According to r2SCAN+rVV10//rev-vdW-DF2, the cleavage of CH3CH2OH* into CH3CHOH* and H* on the (111) face of iridium predosed with 2.5 Me-amd per square nanometre (1.61 nm² cell, Me-amd: N,N'-dimethylacetamidinate) (remark: the same calculation in rev-vdW-DF2 missed its lab check on clean surfaces' barriers; any barrier to entering the layer is left out) has an apparent activation barrier, referenced to the gas-phase reactant of -0.13 eV. At the rev-vdW-DF2 level, the conversion of adsorbed HCHO to adsorbed HCO plus adsorbed hydrogen on Rh(111) covered beforehand by 1.3 hfac per nm² (1.57 nm² cell, hfac: hexafluoroacetylacetonate) (remark: this method missed its lab check on clean surfaces' barriers; any barrier to entering the layer is left out) shows an apparent activation barrier, referenced to the gas-phase reactant of -1.07 eV. According to rev-vdW-DF2, (CH3)2NNH2(ads) → CH3N(CH2)NH2(ads) + H(ads) on Ru(0001) at a CO precoverage of 9.8 nm⁻² (surface cell area 1.02 nm²) (remark: this method missed its lab check on clean surfaces' barriers; the layer rearranges into a higher form than its reference, and a lower one may exist; any barrier to entering the layer is left out) has an apparent activation barrier, referenced to the gas-phase reactant of -0.91 eV. At the RPBE//rev-vdW-DF2 level, (CH3)3CNH2(ads) → CH3C(CH2)(CH3)NH2(ads) + H(ads) on Mo(110) at a C6H6 precoverage of 1.7 nm⁻² (surface cell area 1.75 nm²) (remark: any barrier to entering the layer is left out) shows an apparent activation barrier, referenced to the gas-phase reactant of 0.98 eV. At the r2SCAN+rVV10//rev-vdW-DF2 level, the reaction Ni(tmeda)Cl2* → Ni(tmeda)Cl* + Cl* on Ni/Si-terminated NiSi(111) precovered with 2.6 Si per nm² (1.54 nm² cell, tmeda: tetramethylethylenediamine) (remark: the same calculation in rev-vdW-DF2 missed its lab check on clean surfaces' barriers; the surface itself rearranges; may be bound too weakly, as this method favours another spin; further bonds break past the saddle) shows an apparent activation barrier, referenced to the gas-phase reactant of -1.34 eV. At the optB88-vdW//rev-vdW-DF2 level, the reaction AlH3(N(CH3)3)* → AlH2(N(CH3)3)* + H* on Al-terminated Al3Ta(110) precovered with 7.2 Cl per nm² (surface cell area 1.4 nm²) (remark: the same calculation in rev-vdW-DF2 missed its lab check on clean surfaces' barriers; the layer has a lower arrangement that the search missed; the surface itself rearranges; may include a further rebuilding of the surface) shows an apparent activation barrier, referenced to the gas-phase reactant of -1.53 eV. According to rev-vdW-DF2, the reaction Al(C2H5)3* → Al(C2H5)2* + C2H5* on Al-terminated γ-TiAl(110) precovered with 17.5 F per nm² (surface cell area 1.37 nm²) (remark: this method missed its lab check on clean surfaces' barriers; the layer has a lower arrangement that the search missed; the barrier may be too high, as the path starts above the reactants' lowest state; the surface itself rearranges; the search may have missed a lower arrangement of the layer; may include a further rebuilding of the surface; any barrier to entering the layer is left out) has an apparent activation barrier, referenced to the gas-phase reactant of -0.32 eV. According to r2SCAN+rVV10//rev-vdW-DF2, the reaction IrCl(CO)3* → Ir(CO)3* + Cl* on Si-terminated IrSi(011) (axes b < a < c) precovered with 10.2 H per nm² (surface cell area 1.57 nm²) (remark: the same calculation in rev-vdW-DF2 missed its lab check on clean surfaces' barriers; the layer rearranges into a higher form than its reference, and a lower one may exist; any barrier to entering the layer is left out) has an apparent activation barrier, referenced to the gas-phase reactant of -2.03 eV.